YSc2In3AlGaN8 (Cm) was studied in PET-OMAD-S (machine-learned potential), where its shear modulus (VRH average) equals 101.3 GPa, its aggregate Young's modulus Y (VRH) equals 256.7 GPa, its highest Gamma-point phonon wavenumber of the calculated cell equals 651.0 1/cm, its isotropic Poisson ratio (VRH) equals 0.267, its longitudinal sound speed in the polycrystalline material equals 6.953 km/s and its polycrystalline shear wave velocity equals 3.919 km/s.

An Ag-for-Zn substitution (site 2 of 3) in 6H-ZnS (1/18 substitution) was studied in vdW-DF2 (remark: doubtful), where its cell spin magnetic moment equals 0.054 μ_B and its maximum atom-resolved spin moment equals 0.012 μ_B.

When bulk SiO2 (hexagonal, P3121) is measured, the band gap is 8.9 eV (direct). Within PBEsol+D3, a (0001) slab of alpha-quartz SiO2 (P3_221, No. 154) (film 7.3 angstroms in thickness) is found to have a theoretical VBM–CBM gap of 3.65 eV.

Within LDA, a (010) slab of GaInAl2Te3Se (Immm, No. 71) (film 5.8 angstroms in thickness) is found to have a work function of 4.42 eV.